DFT results

- Gd2Zn17 (space group R-3m): r2SCAN meta-GGA mean net atomic charge of Gd from Bader analysis 1.48 e, mean net atomic charge of Zn from Bader analysis -0.17 e
- Sr3LaRh8 (space group R3m): r2SCAN meta-GGA mean net atomic charge of Sr from Bader analysis 1.28 e, mean net atomic charge of La from Bader analysis 1.44 e, mean net atomic charge of Rh from Bader analysis -0.66 e
- Bi2MgS4 (space group Fd-3m): r²SCAN+rVV10 mean net atomic charge of Bi from Bader analysis 1.41 e, mean net atomic charge of Mg from Bader analysis 1.69 e, mean net atomic charge of S from Bader analysis -1.13 e
- La3AlSe2 (space group Immm): r²SCAN+rVV10 mean net atomic charge of La from Bader analysis 1.44 e, mean net atomic charge of Al from Bader analysis -1.46 e, mean net atomic charge of Se from Bader analysis -1.44 e
- Fr2CuF8 (space group I4/mmm): r2SCAN meta-GGA mean net atomic charge of Fr from Bader analysis 0.96 e, mean net atomic charge of Cu from Bader analysis 1.82 e, mean net atomic charge of F from Bader analysis -0.47 e
- Fr2CdZn3F12 (space group R-3m): r2SCAN meta-GGA mean net atomic charge of Fr from Bader analysis 0.96 e, mean net atomic charge of Cd from Bader analysis 1.56 e, mean net atomic charge of Zn from Bader analysis 1.68 e, mean net atomic charge of F from Bader analysis -0.71 e
- TlSnPS4 (space group Pna21): r²SCAN+rVV10 mean net atomic charge of Tl from Bader analysis 0.68 e, mean net atomic charge of Sn from Bader analysis 1.14 e, mean net atomic charge of P from Bader analysis 1.57 e, mean net atomic charge of S from Bader analysis -0.85 e
- Li3HF2 (space group P3m1): r2SCAN meta-GGA mean net atomic charge of Li from Bader analysis 0.89 e, mean net atomic charge of H from Bader analysis -0.85 e, mean net atomic charge of F from Bader analysis -0.92 e
- La4Ir (space group I41/amd): r2SCAN meta-GGA mean net atomic charge of La from Bader analysis 0.58 e, mean net atomic charge of Ir from Bader analysis -2.31 e
- Ti4Pd3Zn2 (space group P-3m1): r2SCAN meta-GGA mean net atomic charge of Ti from Bader analysis 1.29 e, mean net atomic charge of Pd from Bader analysis -1.41 e, mean net atomic charge of Zn from Bader analysis -0.47 e
- CuIn2Se3I (space group Cm): r²SCAN+rVV10 mean net atomic charge of Cu from Bader analysis 0.41 e, mean net atomic charge of In from Bader analysis 1.11 e, mean net atomic charge of Se from Bader analysis -0.74 e, mean net atomic charge of I from Bader analysis -0.39 e
- Ti4C2BiAs (space group P-6m2): r2SCAN meta-GGA mean net atomic charge of Ti from Bader analysis 1.54 e, mean net atomic charge of C from Bader analysis -2.09 e, mean net atomic charge of Bi from Bader analysis -0.79 e, mean net atomic charge of As from Bader analysis -1.21 e